Simulation summary

formula & case & theory & remark & a$_{iso}$(¹¹⁵In) [MHz] & A$_{min}$(¹¹⁵In) (hyperfine principal value of smallest magnitude) [MHz] & principal value of A(¹¹⁵In) with the second-largest magnitude [MHz] & A$_{max}$(¹¹⁵In) (hyperfine principal value of largest magnitude) [MHz] \\
\hline
amorphous InGaZnO4 of low density (5.24 g/cm³) & In atom (neighbours O at 2.02, 2.11, 2.11 and 2.19 Å; nearest metal Ga at 3.12 Å; 1.82 Å from the defect) at an O vacancy with one H 4.1 Å away (charge 0; as H on metal; the missing O was bonded to 2 In and 1 Zn; the metals nearest to the vacant site are In at 1.8 Å, In at 1.9 Å, Zn at 2.2 Å, Zn at 2.5 Å and In at 3.5 Å) & DFT (r2SCAN) & not checked against measurements; a learned potential made the glass; this method's Ga and In couplings were 30 to 70% too small in two measured radicals; the isotropic part lacks core polarization; this form is never the stable one in HSE06 & 597 & 552 & 558 & 681 \\